Calculated properties

compound, symmetry, system, method, remark, result
CrAu8, "I4/mmm, #139", "Pd_{Au} (next to 10 Au and 2 Cr), 1 in 24", PBEsol, doubtful, net spin moment of the cell 13.28 μB
Zr2Ti2CrN5, "I4mm, #107", "Vac_{Ti} (q = 0) (site 1 of 2), 50-atom cell", HSE06, not the ground state; doubtful, net spin moment of the cell 13.38 μB
ε-In2S3, -, "Nb_{In}, 1 in 12", r2SCAN, "doubtful: the moment doesn't fit the electron count, so bands are partly filled on this k-mesh", net spin moment of the cell 1.881 μB; largest spin moment on one atom 1.162 μB
CaV2O5, "Pmmn, #59", "Al_{V}, 1 in 8", PBEsol, doubtful, net spin moment of the cell 0.499 μB; largest spin moment on one atom 0.652 μB
Na3HS2O8, "P2_1/c, #14", "N_{O} (site 2 of 8), 1 in 32", r2SCAN, -, net spin moment of the cell 1 μB; largest spin moment on one atom 0.298 μB
Li2TaBiO6, "R3, #146", "Zr_{Ta}, 1 in 7", r2SCAN, -, net spin moment of the cell 1 μB; largest spin moment on one atom 0.059 μB
V3WAl2C2, "P3m1, #156", "Mn_{V} (site 3 of 3), 1 in 12", PBEsol, doubtful, net spin moment of the cell 0.756 μB
WZ InAs, -, "Nb_{In}, 1 in 18", MS0, "doubtful: the moment doesn't fit the electron count, so bands are partly filled on this k-mesh", net spin moment of the cell 1.749 μB; largest spin moment on one atom 1.178 μB
K2TlInO4, "P2/m, #10", "Vac_{Tl} (q = 0), 32-atom cell", r2SCAN+D3(BJ)-ATM, -, net spin moment of the cell 3 μB; largest spin moment on one atom 0.479 μB
Mg2SiO4, "P-3m1, #164", "Re_{Mg} (site 1 of 2), 1 in 8", r2SCAN, -, net spin moment of the cell 0.999 μB; largest spin moment on one atom 0.939 μB
stibnite Sb2S3, -, "Pd_{Sb} (3-fold site), 1 in 16", r2SCANh, doubtful, net spin moment of the cell 0.500 μB; largest spin moment on one atom 0.064 μB
WMo3Se4Te4, -, "Mo_{Se} (q = 0) (site 3 of 4) in a sheet, 72-atom cell", r2SCAN, -, net spin moment of the cell 2 μB; largest spin moment on one atom 1.609 μB
BeO, "Pm-3n, #223", "Vac_{Be} (q = 0), 48-atom cell", PBEsol, -, net spin moment of the cell 2 μB; largest spin moment on one atom 0.328 μB
wurtzite MgTe, "P6_3mc, #186", "Cr_{Mg}, 1 in 18", r2SCAN, -, net spin moment of the cell 4 μB; largest spin moment on one atom 3.774 μB
Sr4IrO6, "R-3c, #167", "Se_{O}, 1 in 24", r2SCAN, -, net spin moment of the cell 4 μB; largest spin moment on one atom 0.533 μB
Sc2BiSbTe6, P1, "As substituting for Te (site 4 of 6), 1 in 18", TM, "doubtful: the moment doesn't fit the electron count, so bands are partly filled on this k-mesh", net spin moment of the cell 0.778 μB; largest spin moment on one atom 0.225 μB
PdF4, "Fdd2, #43", "O_{F} (1-fold site), 12.5% O", r2SCAN+rVV10, -, net spin moment of the cell 1 μB; largest spin moment on one atom 0.835 μB
H2MnSeO5, "C2/c, #15", "Vac_{Mn} (q = 0), 36-atom cell", LDA, not the ground state, net spin moment of the cell 13 μB; largest spin moment on one atom 4.620 μB
V2SiN2S2, P-6m2, "neutral Si-on-S antisite, 28-atom cell", r2SCAN, "doubtful: the moment doesn't fit the electron count, so bands are partly filled on this k-mesh", net spin moment of the cell 1.128 μB; largest spin moment on one atom 0.247 μB
WO3, "P-42_1m, #113", "Al_{W}, 1 in 8", r2SCAN, -, net spin moment of the cell 3 μB; largest spin moment on one atom 1.148 μB
La3Y2LuO9, "P3m1, #156", "N_{O} (next to 2 La, 1 Lu and 1 Y), 3.7% N", PBEsol, -, net spin moment of the cell 1 μB; largest spin moment on one atom 0.683 μB
RbH4VO2F4, "C2/c, #15", "Va_{O} (q = 0), 24-atom cell", r2SCAN, -, net spin moment of the cell 4 μB; largest spin moment on one atom 1.607 μB
CuZnP2O7, "C2, #5", "F_{O} (site 1 of 4), 1 in 28", r2SCAN, -, net spin moment of the cell 3 μB
Si7CGe6, "R3, #146", "F_{i} (q = 0), 28-atom cell", PBEsol+D3, doubtful, net spin moment of the cell 0.054 μB; largest spin moment on one atom 0.008 μB
Cu3AsS4, "I-42m, #121", "Mn_{Cu} (site 1 of 2), 1 in 12", HSE06, -, net spin moment of the cell 4.221 μB; largest spin moment on one atom 4.323 μB
InGa5P2As4, "Pmm2, #25", "Ga_{P} (q = 0) (site 2 of 2), 24-atom cell", r2SCAN, doubtful, net spin moment of the cell 0.469 μB; largest spin moment on one atom 0.086 μB
AuAgF5, "C2/c, #15", "Zn_{Ag}, 1 in 4", rev-vdW-DF2, -, net spin moment of the cell 1 μB; largest spin moment on one atom 0.370 μB
Ag2BiInS4, "Pmn2_1, #31", "Hg_{In}, 1 in 4", r2SCAN, -, net spin moment of the cell 0.912 μB; largest spin moment on one atom 0.093 μB
WAlO4, "C2/m, #12", "Fe_{Al}, 1 in 8", r2SCAN, doubtful, net spin moment of the cell 5 μB; largest spin moment on one atom 3.939 μB
hexagonal YInO3, "P6_3cm, #185", "Pt_{In}, 1 in 6", MS0, -, net spin moment of the cell 1.002 μB; largest spin moment on one atom 0.510 μB
NbVO5, "Pnma, #62", "C_{O} (site 3 of 4), 1 in 20", PBEsol+U, -, net spin moment of the cell 2 μB; largest spin moment on one atom 1.141 μB
Ba2DyNbO6, Fm-3m, "Cl substituting for O, 8.33% Cl", HSE06, -, net spin moment of the cell 9.217 μB; largest spin moment on one atom 4.900 μB